Simulation summary

With optB88-vdW on rev-vdW-DF2 geometries, we obtain for an ordered monolayer of the carboxylic acid C3H6O2 (R-COOH → RCOO* + ½ H2, R = ethyl) on adsorbate-free Cu(100) surface (4.51 × 10¹⁴ molecules/cm², 2 per cell) (remark: not checked against measurements; noisy by about 0.05 eV) a bare-surface work function Φ0 of 4.83 eV. With optB88-vdW on rev-vdW-DF2 geometries, we obtain for an ordered monolayer of the phosphonic acid C6H7O3P (R-PO(OH)2 → RPO3* + H2, R = phenyl) on bare W(110) (4.72 molecules per nm², 2 per cell) (remark: not checked against measurements; noisy by about 0.05 eV) a bare-surface work function Φ0 of 5.06 eV.